Calculated properties

Q: What does rev-vdW-DF2 give for the band of the C-O stretch of O bonded to C and Hf (mixed with the rock of CH3 bonded to C; the higher in wavenumber of 2 such; one mode per cell) at the reacting site after the step O-H* + Hf(OiPr)4 → O-Hf(OiPr)3* + iPrOH on SiO₂(101) (α-cristobalite, 4.9 single silanols/nm²) (1.6 nm² per periodic cell) (remark: not checked against measurements; the product may have lower forms)?
A: The IR intensity per cell with the field normal to the surface is 9.5 km/mol.

Q: What does GGA-PBEsol give for the band of the torsion of OH bonded to Si (2 modes per cell) at the reacting site before the step O-H* + MoO2Cl2 → O-MoO2Cl* + HCl on Si(111), with one OH on each top Si atom (1.2 nm² cell) (remark: not checked against measurements; an idealized termination; less sure, as it couples to atoms that were held)?
A: The IR intensity per cell with the field normal to the surface is 0.1 km/mol.